formula & space group & case & method & remark & vacuum work function [eV] & observed \\
\hline
rhombohedral zirconium ditelluride & R$\bar{3}$m, #166 & atomically thin sheet, 4L & LDA & doubtful & 5.16 & - \\
orthorhombic Sc$_{6}$NiZn$_{5}$ & Cmmm, #65 & (010) surface, thickness t = 20.8 Å & r2SCAN & - & 3.87 & - \\
HfMoSi4 & P4/mmm & (110) surface, 4.5 Å film & r2SCAN & - & 4.10 & - \\
rhombohedral Zr$_{3}$C & R$\bar{3}$m, #166 & (11$\bar{2}$0) surface, thickness t = 8.1 Å & r2SCAN & - & 3.11 & - \\
GaSb & P42/mnm & (001) surface, 6.5 Å film & vdW-DF2 & - & 5.01 & GaSb (cubic, F-43m): work function = 4.76 eV (300 K) \\
orthorhombic Hf$_{2}$ZrIn$_{3}$ & Cmmm, #65 & (010) surface, thickness t = 6.6 Å & PBEsol & - & 4.00 & - \\
hexagonal Ca$_{3}$WN$_{3}$ & P6$_{3}$/m, #176 & (0001) surface, thickness t = 5.0 Å & r2SCAN & - & 2.81 & - \\
VWMoRu & F-43m & (110) surface, 4.3 Å film & r2SCAN & - & 4.51 & - \\
Zr4GeC2S & P-6m2 & (11-20) surface, 6.7 Å film & HSE06 & - & 2.99 & - \\
CuBi & - & In$_{\mathrm{Bi}}$ center (11-fold site) in a sheet, site fraction 1/16 & vdW-DF3-opt1 & doubtful & 4.04 & - \\
ZrVSb & I4/mmm & (001) surface, 14.3 Å film & HSE06 & - & 3.32 & - \\
PtIn5 & I4/mcm & (110) surface, 10.5 Å film & optPBE-vdW & - & 4.18 & - \\